pristine titanium (0001) substrate, surface Ti atom (bonded to 10 Ti, and to 2 C, 2 O and Mo of the adsorbate; 0.1 Å below the adsorbate-free surface's top heavy atom) beside reacted Mo(CO)6 (split into C4MoO4 (on Ti), C (on Ti), O (on Ti) and CO (on Ti)), coverage 0.84 per nm² / r2SCAN+rVV10 (remark: other products may be lower) / d(Ti–Mo_ads) 2.62 Å